Simulation summary

Formula & Symmetry & Case & Theory & Result \\
\hline
Sn8C7Ge & P3m1 & (0001) plane strained biaxially by +0.8% & LDA & calculated band-gap energy 0.00 eV \\
Y3Pt2Ga9 & Immm & (100) plane strained biaxially by -0.5% & PBE & electronic density of states near the Fermi level (within about 0.4 eV) 0.333 states/eV per atom; strain energy 0.601 meV per atom; average in-plane stress (σxx + σyy)/2 (tensile > 0) -0.850 GPa \\
Sr3AsBi & Pm-3m & at 1.5 gigapascals & PET-OMat-S+D3(BJ) (machine-learned potential) & volume per atom 37.5 Å^3/atom \\
In2B3NAs4 & R3m & - & PBE & electronic density of states near the Fermi level (within about 0.2 eV) 0.210 states/eV per atom \\